crystal & symmetry & case & functional & remark & result \\
\hline
ZrNbW & Imma & lattice fixed to that of ZrVW & rev-vdW-DF2 & - & electronic DOS in a window of about ±0.2 eV centered on the Fermi energy 0.879 states/eV per atom \\
Co2Ni3 & Immm & - & PET-OMat-S (machine-learned potential) & without LO-TO splitting & maximum zone-center phonon frequency (no LO-TO splitting) 263 cm^-1 \\
NaGaPH & P6_3mc & - & GGA-PBEsol & - & k at 193 nm 2.236 \\
MnPt2Sb & I4/mmm & lattice fixed to that of MnRh2Sb & PBEsol+DMFT & - & calculated band gap 0.00 eV \\
Hf3Sn & P6_3/mmc & - & PBEsol+SOC & - & electronic DOS in a window of about ±0.2 eV centered on the Fermi energy 0.755 states/eV per atom \\
Nb3WCN2 & Imm2 & - & PET-OMAD-S (machine-learned potential) & without LO-TO splitting & maximum zone-center phonon frequency (no LO-TO splitting) 709 cm^-1 \\
C8H12 & C2/c & at 2 GPa & GLLB-SC & - & CBM effective mass 1.35 m_e \\
LaCdPO & R-3m & - & MACE-MPA-0 (machine-learned potential) & - & lowest zone-center optical phonon frequency (negative if imaginary) 66.39 cm^-1 \\